{"formula": "beta-hafnium nitride iodide", "case": "2D sheet, 1L nanosheet", "xc": "LDA", "VBM depth below vacuum [eV]": 5.20}
{"formula": "CaMg2Sb2", "sg": "P-3m1", "case": "(0001) surface, 7.6 Å film", "xc": "RPBE", "VBM depth below vacuum [eV]": 4.01}
{"formula": "aluminum orthotantalate (0 0 1)", "sg": "P2/c, #13", "case": "7.3 Å slab", "xc": "PBEsol", "VBM depth below vacuum [eV]": 6.65}
{"formula": "lead tin oxide (PbSn₃O₄)", "case": "Pb-site Sb in a sheet, 1/4 substitution", "xc": "HSE06", "VBM depth below vacuum [eV]": 2.41}
{"formula": "SnSiO₄ (1 0 0)", "sg": "P4̄2₁m, #113", "case": "9.1 Å slab", "xc": "PBE", "VBM depth below vacuum [eV]": 7.39}
{"formula": "Te5Se", "sg": "C2", "case": "(100) surface, 5.8 Å film", "xc": "LDA", "VBM depth below vacuum [eV]": 5.71}
{"formula": "lithium magnesium hydride (LiMgH₃)", "sg": "R3c, #161", "case": "(112̄0) surface plane, 9.9 Å slab", "xc": "revPBE", "VBM depth below vacuum [eV]": 5.35}
{"formula": "Bi₃SbTe₆", "sg": "Cm, #8", "case": "2D sheet, 2 ML", "xc": "PBE+D3", "remark": "doubtful", "VBM depth below vacuum [eV]": 4.86}